Computed values

[r²SCAN + defect scattering theory] W5Si3 (I4/mcm), O substituting for W in an off-center position, the 4b W site (remark: not checked against measurements; spin-orbit coupling would change it): Δρ_0,avg/c in the dilute limit = 57.8 μΩ cm per at.%, specific residual resistivity along the a axis (dilute limit) = 51.2 μΩ cm per at.%, residual resistivity increase per at.% of defects along [001], dilute limit = 70.9 μΩ cm per at.%
[r²SCAN] chlorine at the coincidence-lattice interface of copper (111) with the nitrogen-terminated (0001) face of WC-type TaN, substituting on the most compressed Cu site, one solute atom per 0.66 nm², matched at 4:3 surface cells, rotated by 30°, TaN strained by -0.6% and -0.6% (remark: not checked against measurements; an idealized interface, with no sites tried inside the TaN): E_seg relative to a substitutional site in bulk Cu (negative if bound) = -0.09 eV
[r²SCAN on r²SCAN+rVV10 geometries] bare, unpassivated (110) NiAl, C atom (in CF; bonded to F, and to 2 Ni and 2 Al of the surface) of reacted CF2 (split into CF (on Al and Ni) and F (on Al)), coverage 1.08 per nm² (remark: other products may be lower): Bader atomic charge q(C) in the electronic ground state = -0.68 e, final-state Bader charge of C, including the core-hole charge = -0.93 e, increase in the adsorbate's Bader electron population with the core hole (an overestimate of the charge transfer) = 1.00
[r²SCAN] Σ15 (5-12)[11-2] symmetric tilt grain boundary in bcc W (remark: this method missed its lab check): γ_GB = 2.817 J/m2, excess volume per area, ΔV/A = 0.34 Å
[RPBE//rev-vdW-DF2] reaction Ti(CH3CH(CH2)CH3)(N(CH3)2)2Cl* + H* → Ti(N(CH3)2)2Cl* + CH3CH(CH3)CH3* on Al-terminated Al3Ti(110) (remark: this method puts whole depositions too far uphill): ΔE of reaction with adsorbates at infinite separation = -1.76 eV
[PBEsol on r²SCAN geometries] Al3Sc (Pm-3m), Cu at the Al position (Cu_Al), rich limits set by the pure elements or spontaneous vacancies, ignoring other compounds (remark: not checked against measurements): E_sol(Cu), Al-rich, μ_Cu = E_bulk(Cu) = 0.08 eV, E_sol(Cu), Sc-rich, μ_Cu = E_bulk(Cu) = -0.55 eV
[HISS] F-decorated O vacancy near the interface of amorphous SiO2 on amorphous InGaZnO4 (interface model 2), 3.2 Å into the amorphous InGaZnO4 from interface 1 (remark: one site in one model; a nearby site is lower; a lower state of another sort isn't counted; a lower structure may be missing; includes a wider rearrangement of the stack; not checked against measurements): energy released on binding a free F atom, with the Fermi level at the valence-band maximum of amorphous InGaZnO4 = 4.00 eV, energy required to remove the F atom to a free atom, with the Fermi level at midgap of amorphous InGaZnO4 = 5.77 eV
[BEEF-vdW + harmonic transition-state theory on rescaled rev-vdW-DF2 geometries and vibrations] outward diffusion of H at the Ir(100) surface, 1.7 H atoms/nm², from its most stable site up to 2.15 Å deep to that on the surface, no tunneling (remark: the real surface reconstructs, unlike this one): log₁₀(k/s⁻¹) at 200 °C = 9.7, log₁₀(k/s⁻¹) at 300 °C = 10.2, log₁₀(k/s⁻¹) at 400 °C = 10.6